1. PtSe2, two-dimensional structure: GGA-PBEsol cell parameter a 3.699 Å, thickness d from the bottommost to the topmost atom 2.598 Å
2. C (Fd-3m), B substituting for C, 1 in 54: GGA-PBEsol cell parameter a 3.564 Å, mean dopant-site bond length (CN = 4) 1.583 Å, change in cell volume per atom 0.578 %
3. ordered In0.5Al0.5As0.5Sb0.5 (R3m), silicon at the arsenic position, 25% Si: r²SCAN cell parameter a 3.941 Å, length of lattice vector c 20.57 Å, mean dopant-site bond length (CN = 6) 2.724 Å, change in cell volume per atom -0.686 %
4. Bi2Sb2SeTe5 (Cm), As substituting for Bi (site 1 of 2), 1 in 6: PBE+D3(BJ) cell parameter a 7.392 Å, b 4.266 Å, length of lattice vector c 19.88 Å, mean dopant-site bond length (CN = 6) 2.983 Å, change in cell volume per atom -1.482 %
5. BiSbTe3, iodine at the tellurium position (next to 2 Bi and 1 Sb) in a sheet, 1 in 12: GGA-PBEsol cell parameter a 4.397 Å, b 7.446 Å, thickness d from the bottommost to the topmost atom 7.480 Å, mean dopant-site bond length (CN = 3) 3.206 Å, change in the in-plane area per atom 2.717 %
6. Ge3Si4 (Imm2), B substituting for Si (site 6 of 8), 1 in 16: GGA-PBEsol cell parameter a 3.876 Å, b 3.875 Å, length of lattice vector c 38.34 Å, mean dopant-site bond length (CN = 4) 2.082 Å, change in cell volume per atom -3.219 %
7. ordered CdS0.5Te0.5 (P-4m2), phosphorus at the tellurium position, 1 in 8: GGA-PBE cell parameter a 4.371 Å, length of lattice vector c 6.265 Å, mean dopant-site bond length (CN = 4) 2.524 Å, change in cell volume per atom -2.184 %
8. ordered Sb2Se1.5Te1.5 (Pmn21): PBE+D3(BJ) cell parameter a 4.114 Å, b 12.10 Å, length of lattice vector c 11.58 Å, crystal density 6.374 g/cm³, average nearest-neighbor distance ⟨d_NN⟩ 2.787 Å, average spacing between neighboring layers 12.10 Å
9. RhCo2 (Immm): GGA-PBE cell parameter a 2.614 Å, b 3.596 Å, length of lattice vector c 7.801 Å, crystal density 10.00 g/cm³, average nearest-neighbor distance ⟨d_NN⟩ 2.552 Å, shortest nearest-neighbor distance 2.544 Å
10. zinc-blende ZnSe (F-43m), Li substituting for Zn, 1 in 16: GGA-PBE cell parameter a 5.735 Å, mean dopant-site bond length (CN = 4) 2.499 Å, change in cell volume per atom -0.246 %
11. Al3AsSb2 (Imm2): DFT-LDA cell parameter a 4.223 Å, b 12.66 Å, length of lattice vector c 5.956 Å, crystal density 4.166 g/cm³, average nearest-neighbor distance ⟨d_NN⟩ 2.520 Å, shortest nearest-neighbor distance 2.452 Å
12. ordered Pb2ZnSe0.5Te2.5 (Pm), phosphorus at the tellurium position (site 4 of 5), 20% P: GGA-PBE cell parameter a 7.565 Å, b 4.399 Å, length of lattice vector c 11.93 Å, mean dopant-site bond length (CN = 4) 2.868 Å, change in cell volume per atom -6.345 %